beta-cristobalite silicon(IV) oxide (I-42d, no. 122), substitutional aluminum impurity at the silicon site (AlSi), +1% biaxial strain in the (001) plane, 1/8 doping by PBEsol+D3 -> substitutional energy 2.49 eV
Sc3InN4 (Pmmm, no. 47), substitutional cadmium impurity at the indium site (CdIn), sublattice concentration 1/4 by PET-OMat-S (machine-learned potential) -> substitutional energy 1.35 eV
NbMoN2 (P63/mmc, no. 194), substitutional lead impurity at the niobium site (PbNb), sublattice concentration 1/8 by PET-MAD-S 1.6 (machine-learned potential) -> substitutional energy 5.10 eV
Cd2MgS3 (P3m1, no. 156), substitutional arsenic impurity at the sulfur site (AsS) (next to 1 Cd and 3 Mg), sublattice concentration 1/12 by DFT-PBEsol -> substitutional energy 3.14 eV
TaNbO5 (Pm, no. 6), substitutional fluorine impurity at the oxygen site (FO) (next to 2 Ta), sublattice concentration 1/20 by SevenNet-0+D3(BJ) (machine-learned potential) -> substitutional energy -0.64 eV
SiC2N4 (Pn-3m, no. 224), substitutional aluminum impurity at the carbon site (AlC), sublattice concentration 1/8 by MACE-MPA-0 (machine-learned potential) -> substitutional energy 2.09 eV
SnSi3 (P3m1), Bi substituting for Sn, 1 in 9 by DFT-PBE (remark: doubtful: it includes the strain energy of another functional's geometry) -> substitutional energy 0.95 eV
MoWSe4 (P-6m2), As substituting for Se (next to 3 Mo), 1 in 16 by PBE+D3(BJ) -> substitutional energy 1.42 eV
HfZrTiN3 (P3m1, no. 156), substitutional tin impurity at the hafnium site (SnHf), sublattice concentration 1/4 by DFT (r2SCAN) (remark: doubtful: it includes the strain energy of another functional's geometry) -> substitutional energy 6.56 eV
Ga4Te2SeS (P3m1, no. 156), substitutional silicon impurity at the gallium site (SiGa) (site 1 of 4), sublattice concentration 1/16 by PBE+D3(BJ) (remark: doubtful) -> substitutional energy 1.23 eV
Hf2N2S (P63/mmc, no. 194), substitutional carbon impurity at the nitrogen site (CN), sublattice concentration 1/12 by DFT-PBE -> substitutional energy 3.86 eV
GaAlAsSb (R3m, no. 160), substitutional germanium impurity at the aluminum site (GeAl), sublattice concentration 1/7 by DFT-PBE -> substitutional energy 1.33 eV
MgBi2TiS6 (R3, no. 146), substitutional zinc impurity at the bismuth site (ZnBi) (site 2 of 2), sublattice concentration 1/6 by DFT-PBEsol -> substitutional energy 0.64 eV
Bi2Sb4Se6Te3, substitutional phosphorus impurity at the selenium site (PSe) (next to 3 Sb) in a sheet, sublattice concentration 1/12 by PET-OMAD-S (machine-learned potential) -> substitutional energy 1.05 eV
Si2GeSn (P-6m2, no. 187), substitutional bismuth impurity at the tin site (BiSn), sublattice concentration 1/8 by DFT (LDA) (remark: doubtful: it includes the strain energy of another functional's geometry) -> substitutional energy 0.91 eV
GaAl2N3 (Cm, no. 8), substitutional lead impurity at the aluminum site (PbAl) (site 4 of 4), sublattice concentration 1/12 by SCAN (remark: doubtful: it includes the strain energy of another functional's geometry) -> substitutional energy 7.06 eV